Simulation summary

According to DFT-PBEsol, Ni3N in R-3c has a density of 8.26 g/cm³, an energy above competing phases of 13 meV/atom and a states at Fermi level of 0.48 per eV per atom. When Ni3N (hexagonal, P6322) is measured, the density is 7.66 g/cm³.
At the DFT-r2SCAN level, Pd₇S₈ in P-4 shows a density of 6.01 g/cm³, an energy above competing phases of 118 meV/atom, a cohesive energy of 3.81 eV/atom and a states at Fermi level of 0.69 per eV per atom.
According to r2SCAN+rVV10, BiSb₃Te₆ in R3m has a density of 6.63 g/cm³, an energy above competing phases of 1 meV/atom and a cohesive energy of 2.74 eV/atom.
According to r2SCAN+rVV10, In₂BiAs₂ in P-6m2 has a density of 7.21 g/cm³, an energy above competing phases of 252 meV/atom, a cohesive energy of 2.83 eV/atom and a states at Fermi level of 0.34 per eV per atom.
At the r2SCAN+rVV10 level, ZnAlSbTe in P3m1 shows a density of 4.95 g/cm³, an energy above competing phases of 16 meV/atom and a cohesive energy of 3.05 eV/atom.
According to DFT-r2SCAN, SrAg₄In₈ in I4/mmm has a density of 7.96 g/cm³, an energy above competing phases of 28 meV/atom, a cohesive energy of 2.67 eV/atom and a states at Fermi level of 0.30 per eV per atom.
According to r2SCAN+rVV10, Be₃PoTe₂ in Cmc2₁ has a density of 5.83 g/cm³, an energy above competing phases of 8 meV/atom and a cohesive energy of 3.52 eV/atom.
According to DFT-HSE06, Ra4ZrTi2SnO12 in R3m has a density of 8.31 g/cm³ and an energy above competing phases of 27 meV/atom.
According to DFT-r2SCAN, Mg₃Cu₈Sn in R3m has a density of 6.85 g/cm³, an energy above competing phases of 10 meV/atom, a cohesive energy of 3.41 eV/atom and a states at Fermi level of 0.38 per eV per atom.
According to rev-vdW-DF2, NH₄Cl in R3m has a density of 1.27 g/cm³ and an energy above competing phases of 19 meV/atom. Experiment gives NH4Cl (sal ammoniac, α) a density of 1.53 g/cm³.
According to DFT-r2SCAN, ordered TiGe₀.₂₅Si₀.₇₅ in P2₁/m has a density of 4.81 g/cm³, an energy above competing phases of 14 meV/atom, a cohesive energy of 5.33 eV/atom and a states at Fermi level of 0.23 per eV per atom.
At the r2SCAN+D4 level, 2H-WSe₂ shows a density of 9.09 g/cm³ and an energy above competing phases of -617 meV/atom. Experiment gives it a density of 9.32 g/cm³.
According to r2SCAN+rVV10, Y4PtS2 in Cmcm has a density of 6.18 g/cm³, an energy above competing phases of 15 meV/atom, a cohesive energy of 5.96 eV/atom and a states at Fermi level of 0.47 per eV per atom.
At the DFT-PBEsol level, Pd₂Au₃ in C2/m shows a density of 16.73 g/cm³, an energy above competing phases of -3 meV/atom and a states at Fermi level of 0.33 per eV per atom.
According to DFT-r2SCAN, FeSb₂ in Pnnm has a density of 7.87 g/cm³, an energy above competing phases of 74 meV/atom, a cohesive energy of 3.18 eV/atom and a states at Fermi level of 0.17 per eV per atom. Measurements on FeSb2 (Pnnm) find a density of 8.27 g/cm³ (marcasite, from X-ray cell).
According to DFT-r2SCAN, ordered VFe₂Ge₀.₅Si₀.₅ in Pmmm has a density of 7.25 g/cm³, an energy above competing phases of 39 meV/atom, a cohesive energy of 4.82 eV/atom and a states at Fermi level of 0.62 per eV per atom.